Calculated properties

According to HSE06 on r2SCAN geometries, cubic FLi [Fm-3m] ([111] tensile deformation with full transverse and shear relaxation) (remark: the same calculation in r2SCAN missed its lab check; in r2SCAN an instability sets in before the peak) has an ideal tensile strength (estimated at r2SCAN's peak strain) of 37.5 GPa. At the PBEsol level, cubic CdS [F-43m] ([110] tensile deformation with full transverse and shear relaxation) (remark: the same calculation in r2SCAN missed its lab check) shows an ideal tensile strength (first peak of the true stress) of 5.97 GPa. According to PBEsol, the Σ3 (112)[1-10] symmetric tilt grain boundary in CsCl-type NiAl (0 K tensile test along the GB normal without lateral cell relaxation, 450 eV cutoff, 44-site bicrystal with a minimum width of 4.0 Å and a boundary every 13 Å) (remark: not checked against measurements; usually a few % past an instability) has an ideal tensile strength (the highest normal stress) of 23.5 GPa. According to PBEsol, cubic NiSi2 [Fm-3m] (fluorite structure, uniaxial tension along [111], all other stress components relaxed) (remark: the same calculation in r2SCAN missed its lab check; in r2SCAN an instability sets in before the peak) has an ideal tensile strength (first peak of the true stress) of 25.2 GPa. At the PBEsol level, Cd_Al at the fcc Al Σ9 (221)[1-10] symmetric tilt grain boundary (GB coverage: 1 Cd/(0.48 nm²), loading: tension along the GB normal, T: 0 K, lateral lattice: fixed, bicrystal: 80 sites, min. width: 5.6 Å, GB spacing: 14 Å) (remark: not checked against measurements; usually a few % past an instability) shows an ideal tensile strength (the highest normal stress) of 9.1 GPa. According to RPBE, cubic RuSi [Pm-3m] (uniaxial tension along [111] superimposed on a constant hydrostatic pressure of 8 GPa, other stress components relaxed, stress and strain relative to the hydrostatic state) (remark: not checked against measurements; in r2SCAN an instability sets in before the peak) has an ideal tensile strength (first peak of the true stress) of 22.4 GPa and an engineering tensile strain at the peak stress of 27.5 %.